DFT results

Within PBE+D3(BJ), MoReTe4 (Cm) (-0.5% uniaxial strain along [010]) is found to have an atomic volume of 24.5 Å³ per atom.

Within PBE+D3(BJ), Au2WS4 (P-42m) (+3% uniaxial strain along [110]) (remark: without LO-TO splitting) is found to have a highest phonon wavenumber at q = 0 (without LO–TO splitting) of 424 cm⁻¹.